Relaxed structures from a DFT study of Zr(CH3)2Cp2 adsorbed on Si-terminated ZrSi2(021) (axes c < a < b)

They can include metastable forms and reference structures, such as a clean host or a free molecule. Learned potentials proposed many of the starting structures, and made any amorphous part.

A slab (C12H16Si60Zr31), relaxed in rev-vdW-DF2 with the first 50 atoms held:
119
Lattice="12.395 0 0 -1.3933 12.3164 0 0 0 30" pbc="T T F"
Si 7.082 2.377 6
Si 4.324 4.841 6
Si 1.566 7.304 6
Si 11.204 9.767 6
Si 8.446 12.23 6
Si 2.045 2.289 6.352
Si 11.682 4.753 6.352
Si 8.925 7.216 6.352
Si 6.167 9.679 6.352
Si 3.409 12.143 6.352
Zr 0.223 0.25 7.045
Zr 9.861 2.713 7.045
Zr 7.103 5.177 7.045
Zr 4.345 7.64 7.045
Zr 1.588 10.103 7.045
Zr 7.454 0.019 7.301
Zr 4.696 2.482 7.301
Zr 1.939 4.946 7.301
Zr -0.819 7.409 7.301
Zr 8.818 9.872 7.301
Si 2.875 0.443 7.994
Si 0.117 2.906 7.994
Si 9.754 5.369 7.994
Si 6.997 7.833 7.994
Si 4.239 10.296 7.994
Si 10.233 0.355 8.345
Si 7.476 2.818 8.345
Si 4.718 5.282 8.345
Si 1.96 7.745 8.345
Si -0.797 10.208 8.345
Si 5.992 1.158 9.291
Si 3.235 3.621 9.291
Si 0.477 6.085 9.291
Si 10.114 8.548 9.291
Si 7.357 11.011 9.291
Si 0.956 1.07 9.642
Si 10.593 3.533 9.642
Si 7.835 5.997 9.642
Si 5.078 8.46 9.642
Si 2.32 10.923 9.642
Zr 8.771 1.494 10.335
Zr 6.014 3.957 10.335
Zr 3.256 6.421 10.335
Zr 0.499 8.884 10.335
Zr 10.136 11.347 10.335
Zr 3.607 1.263 10.591
Zr 0.849 3.726 10.591
Zr 10.487 6.189 10.591
Zr 7.729 8.653 10.591
Zr 4.971 11.116 10.591
Si 8.681 4.168 11.232
Si 11.448 1.692 11.259
Si 5.91 6.638 11.258
Si 3.156 9.083 11.274
Si 0.399 11.547 11.274
Si 6.374 1.587 11.638
Si 3.631 4.08 11.657
Si 0.891 6.55 11.665
Si 10.531 9.012 11.665
Si 7.769 11.458 11.655
Si 2.166 2.436 12.595
Si 11.824 4.905 12.594
Si 9.059 7.374 12.592
Si 6.299 9.818 12.595
Si 3.532 12.281 12.604
Si 9.527 2.249 12.985
Si 6.679 4.79 12.996
Si 3.953 7.189 13.036
Si 1.198 9.667 13.013
Si 10.822 12.126 13.034
Zr 7.632 0.188 13.627
Zr 4.843 2.679 13.634
Zr 2.105 5.139 13.658
Zr -0.646 7.604 13.656
Zr 8.991 10.062 13.655
Zr 9.406 4.98 13.776
Zr 2.516 0.045 13.866
Zr -0.239 2.511 13.864
Zr 6.643 7.436 13.858
Zr 3.884 9.896 13.865
Si 7.573 2.917 14.283
Si 2.103 7.917 14.541
Si -0.644 10.37 14.541
Si 10.371 0.519 14.565
Si 4.87 5.439 14.576
Si 5.104 0.162 14.941
Si 2.34 2.619 14.934
Si -0.431 5.08 14.933
Si 9.216 7.539 14.928
Si 6.46 10.013 14.934
C 8.278 3.615 15.989
H 8.796 4.609 16.024
H 8.957 2.792 16.306
H 7.32 3.706 16.567
H 8.285 0.586 17.125
H 7.224 6.237 17.454
H 5.931 1.827 17.58
H 10.914 2.18 17.732
H 9.904 6.269 17.739
H 11.231 3.93 17.894
C 7.978 1.05 18.064
C 6.737 1.708 18.305
C 7.777 5.907 18.334
C 10.741 3.064 18.372
Zr 8.516 3.487 18.505
C 9.188 5.927 18.486
C 8.738 1.091 19.258
H 11.251 2.88 19.333
H 9.728 0.666 19.396
C 7.214 5.363 19.515
C 6.737 2.162 19.645
H 6.153 5.226 19.708
C 9.501 5.415 19.773
H 5.926 2.691 20.139
C 7.982 1.794 20.234
H 10.499 5.308 20.189
C 8.282 5.06 20.41
H 8.284 1.983 21.262
H 8.178 4.655 21.413

A slab (C12H16Si60Zr31), relaxed in rev-vdW-DF2 with the first 50 atoms held:
119
Lattice="12.395 0 0 -1.3933 12.3164 0 0 0 30" pbc="T T F"
Si 7.082 2.377 6
Si 4.324 4.841 6
Si 1.566 7.304 6
Si 11.204 9.767 6
Si 8.446 12.23 6
Si 2.045 2.289 6.352
Si 11.682 4.753 6.352
Si 8.925 7.216 6.352
Si 6.167 9.679 6.352
Si 3.409 12.143 6.352
Zr 0.223 0.25 7.045
Zr 9.861 2.713 7.045
Zr 7.103 5.177 7.045
Zr 4.345 7.64 7.045
Zr 1.588 10.103 7.045
Zr 7.454 0.019 7.301
Zr 4.696 2.482 7.301
Zr 1.939 4.946 7.301
Zr -0.819 7.409 7.301
Zr 8.818 9.872 7.301
Si 2.875 0.443 7.994
Si 0.117 2.906 7.994
Si 9.754 5.369 7.994
Si 6.997 7.833 7.994
Si 4.239 10.296 7.994
Si 10.233 0.355 8.345
Si 7.476 2.818 8.345
Si 4.718 5.282 8.345
Si 1.96 7.745 8.345
Si -0.797 10.208 8.345
Si 5.992 1.158 9.291
Si 3.235 3.621 9.291
Si 0.477 6.085 9.291
Si 10.114 8.548 9.291
Si 7.357 11.011 9.291
Si 0.956 1.07 9.642
Si 10.593 3.533 9.642
Si 7.835 5.997 9.642
Si 5.078 8.46 9.642
Si 2.32 10.923 9.642
Zr 8.771 1.494 10.335
Zr 6.014 3.957 10.335
Zr 3.256 6.421 10.335
Zr 0.499 8.884 10.335
Zr 10.136 11.347 10.335
Zr 3.607 1.263 10.591
Zr 0.849 3.726 10.591
Zr 10.487 6.189 10.591
Zr 7.729 8.653 10.591
Zr 4.971 11.116 10.591
Si 5.924 6.631 11.233
Si 11.429 1.694 11.274
Si 8.689 4.156 11.259
Si 3.152 9.103 11.258
Si 0.398 11.548 11.273
Si 3.618 4.049 11.638
Si 6.404 1.603 11.657
Si 0.874 6.544 11.655
Si 10.529 9.014 11.666
Si 7.773 11.476 11.665
Si 2.168 2.426 12.603
Si 11.804 4.899 12.595
Si 9.066 7.367 12.592
Si 6.303 9.838 12.592
Si 3.541 12.279 12.594
Si 9.457 2.273 13.036
Si 6.764 4.713 12.998
Si 3.921 7.257 12.985
Si 1.195 9.654 13.033
Si 10.836 12.13 13.013
Zr 4.875 2.65 13.634
Zr 2.085 5.14 13.628
Zr 7.627 0.206 13.658
Zr -0.65 7.602 13.655
Zr 8.993 10.067 13.656
Zr 6.65 7.444 13.777
Zr 2.52 0.041 13.865
Zr -0.241 2.509 13.865
Zr 9.398 4.974 13.858
Zr 3.887 9.898 13.863
Si 4.8 5.391 14.283
Si 10.388 0.517 14.54
Si -0.654 10.379 14.54
Si 7.615 2.987 14.575
Si 2.105 7.903 14.562
Si 5.097 0.157 14.933
Si 2.343 2.623 14.939
Si -0.416 5.081 14.935
Si 9.213 7.542 14.928
Si 6.46 9.995 14.932
C 5.397 6.156 16.004
H 6.357 6.733 16.047
H 4.524 6.774 16.305
H 5.539 5.205 16.582
H 2.314 6.462 17.306
H 3.432 4.011 17.402
H 8.017 5.085 17.409
H 8.086 7.756 17.764
H 4.001 8.8 17.823
H 5.763 9.087 17.915
C 3.4 4.727 18.225
C 2.805 6.019 18.175
C 7.701 5.62 18.306
C 4.907 8.613 18.427
Zr 5.292 6.381 18.521
C 7.74 7.026 18.496
C 2.963 6.627 19.445
H 4.773 9.127 19.393
C 3.938 4.54 19.522
C 7.162 5.034 19.479
H 7.014 3.969 19.646
H 2.607 7.613 19.727
C 7.245 7.312 19.795
H 4.445 3.648 19.879
H 7.157 8.3 20.239
C 3.676 5.722 20.278
C 6.882 6.081 20.404
H 3.936 5.884 21.321
H 6.49 5.957 21.41

A slab (C12H16Si60Zr31), relaxed in rev-vdW-DF2 with the first 50 atoms held:
119
Lattice="12.395 0 0 -1.3933 12.3164 0 0 0 30" pbc="T T F"
Si 7.082 2.377 6
Si 4.324 4.841 6
Si 1.566 7.304 6
Si 11.204 9.767 6
Si 8.446 12.23 6
Si 2.045 2.289 6.352
Si 11.682 4.753 6.352
Si 8.925 7.216 6.352
Si 6.167 9.679 6.352
Si 3.409 12.143 6.352
Zr 0.223 0.25 7.045
Zr 9.861 2.713 7.045
Zr 7.103 5.177 7.045
Zr 4.345 7.64 7.045
Zr 1.588 10.103 7.045
Zr 7.454 0.019 7.301
Zr 4.696 2.482 7.301
Zr 1.939 4.946 7.301
Zr -0.819 7.409 7.301
Zr 8.818 9.872 7.301
Si 2.875 0.443 7.994
Si 0.117 2.906 7.994
Si 9.754 5.369 7.994
Si 6.997 7.833 7.994
Si 4.239 10.296 7.994
Si 10.233 0.355 8.345
Si 7.476 2.818 8.345
Si 4.718 5.282 8.345
Si 1.96 7.745 8.345
Si -0.797 10.208 8.345
Si 5.992 1.158 9.291
Si 3.235 3.621 9.291
Si 0.477 6.085 9.291
Si 10.114 8.548 9.291
Si 7.357 11.011 9.291
Si 0.956 1.07 9.642
Si 10.593 3.533 9.642
Si 7.835 5.997 9.642
Si 5.078 8.46 9.642
Si 2.32 10.923 9.642
Zr 8.771 1.494 10.335
Zr 6.014 3.957 10.335
Zr 3.256 6.421 10.335
Zr 0.499 8.884 10.335
Zr 10.136 11.347 10.335
Zr 3.607 1.263 10.591
Zr 0.849 3.726 10.591
Zr 10.487 6.189 10.591
Zr 7.729 8.653 10.591
Zr 4.971 11.116 10.591
Si 8.681 4.168 11.232
Si 11.448 1.692 11.259
Si 5.91 6.638 11.258
Si 3.156 9.083 11.274
Si 0.399 11.547 11.274
Si 6.374 1.588 11.638
Si 3.631 4.08 11.657
Si 0.892 6.55 11.665
Si 10.531 9.012 11.665
Si 7.769 11.458 11.655
Si 2.167 2.436 12.595
Si 11.825 4.905 12.594
Si 9.059 7.373 12.592
Si 6.299 9.818 12.595
Si 3.532 12.281 12.604
Si 9.527 2.249 12.984
Si 6.68 4.79 12.997
Si 3.953 7.189 13.036
Si 1.198 9.668 13.013
Si 10.822 12.126 13.034
Zr 7.632 0.188 13.627
Zr 4.844 2.679 13.636
Zr 2.105 5.139 13.658
Zr -0.646 7.604 13.656
Zr 8.991 10.061 13.655
Zr 9.406 4.98 13.776
Zr 2.517 0.045 13.866
Zr -0.239 2.511 13.864
Zr 6.644 7.436 13.859
Zr 3.884 9.896 13.865
Si 7.574 2.918 14.285
Si 2.103 7.917 14.54
Si -0.643 10.37 14.541
Si 10.371 0.518 14.564
Si 4.871 5.439 14.576
Si 5.104 0.162 14.942
Si 2.341 2.619 14.934
Si -0.43 5.08 14.932
Si 9.217 7.539 14.928
Si 6.461 10.013 14.934
C 8.294 3.612 15.987
H 8.825 4.599 16.02
H 8.967 2.781 16.297
H 7.343 3.713 16.573
H 8.287 0.573 17.139
H 7.333 6.26 17.465
H 5.95 1.853 17.569
H 10.917 2.111 17.704
H 10.014 6.221 17.726
H 11.275 3.854 17.853
C 7.98 1.047 18.073
C 6.75 1.727 18.3
C 10.772 3.001 18.342
C 7.884 5.914 18.34
Zr 8.559 3.476 18.501
C 9.297 5.897 18.48
C 8.734 1.084 19.271
H 11.29 2.811 19.296
H 9.715 0.643 19.419
C 7.319 5.384 19.527
C 6.748 2.192 19.637
H 6.256 5.277 19.73
C 9.608 5.375 19.762
H 5.944 2.74 20.121
C 7.983 1.806 20.237
H 10.607 5.241 20.169
C 8.387 5.052 20.41
H 8.281 1.995 21.266
H 8.281 4.648 21.414

A slab (C12H16Si60Zr31), relaxed in rev-vdW-DF2 with the first 50 atoms held:
119
Lattice="12.395 0 0 -1.3933 12.3164 0 0 0 30" pbc="T T F"
Si 7.082 2.377 6
Si 4.324 4.841 6
Si 1.566 7.304 6
Si 11.204 9.767 6
Si 8.446 12.23 6
Si 2.045 2.289 6.352
Si 11.682 4.753 6.352
Si 8.925 7.216 6.352
Si 6.167 9.679 6.352
Si 3.409 12.143 6.352
Zr 0.223 0.25 7.045
Zr 9.861 2.713 7.045
Zr 7.103 5.177 7.045
Zr 4.345 7.64 7.045
Zr 1.588 10.103 7.045
Zr 7.454 0.019 7.301
Zr 4.696 2.482 7.301
Zr 1.939 4.946 7.301
Zr -0.819 7.409 7.301
Zr 8.818 9.872 7.301
Si 2.875 0.443 7.994
Si 0.117 2.906 7.994
Si 9.754 5.369 7.994
Si 6.997 7.833 7.994
Si 4.239 10.296 7.994
Si 10.233 0.355 8.345
Si 7.476 2.818 8.345
Si 4.718 5.282 8.345
Si 1.96 7.745 8.345
Si -0.797 10.208 8.345
Si 5.992 1.158 9.291
Si 3.235 3.621 9.291
Si 0.477 6.085 9.291
Si 10.114 8.548 9.291
Si 7.357 11.011 9.291
Si 0.956 1.07 9.642
Si 10.593 3.533 9.642
Si 7.835 5.997 9.642
Si 5.078 8.46 9.642
Si 2.32 10.923 9.642
Zr 8.771 1.494 10.335
Zr 6.014 3.957 10.335
Zr 3.256 6.421 10.335
Zr 0.499 8.884 10.335
Zr 10.136 11.347 10.335
Zr 3.607 1.263 10.591
Zr 0.849 3.726 10.591
Zr 10.487 6.189 10.591
Zr 7.729 8.653 10.591
Zr 4.971 11.116 10.591
Si 11.439 1.704 11.232
Si 8.667 4.176 11.258
Si 5.913 6.621 11.273
Si 3.156 9.084 11.274
Si 0.414 11.546 11.26
Si 7.742 11.44 11.639
Si 6.389 1.617 11.655
Si 3.648 4.087 11.666
Si 0.893 6.548 11.665
Si 10.527 8.995 11.657
Si 2.187 2.441 12.594
Si 11.817 4.91 12.594
Si 9.057 7.355 12.594
Si 6.292 9.819 12.606
Si 3.532 12.289 12.595
Si 9.441 2.328 12.989
Si 6.709 4.73 13.031
Si 3.956 7.203 13.013
Si 1.188 9.663 13.031
Si 10.887 12.104 12.993
Zr 7.603 0.216 13.631
Zr 8.999 10.042 13.635
Zr 4.865 2.676 13.655
Zr 2.111 5.141 13.658
Zr -0.645 7.598 13.656
Zr -0.23 2.513 13.777
Zr 2.52 0.047 13.862
Zr 9.4 4.973 13.862
Zr 6.643 7.432 13.865
Zr 3.883 9.899 13.866
Si 10.32 0.467 14.299
Si 4.862 5.453 14.541
Si 2.115 7.907 14.54
Si 7.621 2.978 14.558
Si -0.652 10.375 14.568
Si 5.102 0.157 14.933
Si 2.334 2.618 14.933
Si -0.425 5.073 14.932
Si 9.219 7.548 14.933
Si 6.47 10.012 14.943
C 11.016 1.202 15.99
H 11.952 1.816 15.992
H 10.164 1.798 16.398
H 11.262 0.248 16.518
H 6.826 12.272 17.04
H 0.123 3.618 17.517
H 8.095 2.587 17.618
H 1.512 1.34 17.901
H 9.56 10.661 17.872
C 8.431 0.405 18.011
H -1.181 11.271 18.148
C 8.367 1.796 18.319
C 0.092 2.993 18.411
C 10.178 11.303 18.526
Zr 10.784 1.133 18.557
C 0.828 1.795 18.616
C 7.41 12.024 19.186
H 7.532 10.949 19.275
H 10.175 10.838 19.526
C 11.691 3.224 19.56
C 8.716 1.954 19.682
H 11.021 4.067 19.709
C 0.502 1.293 19.903
C 9 0.663 20.218
H 8.753 2.894 20.226
H 0.903 0.389 20.353
C 11.944 2.17 20.486
H 9.282 0.444 21.246
H 11.504 2.069 21.475
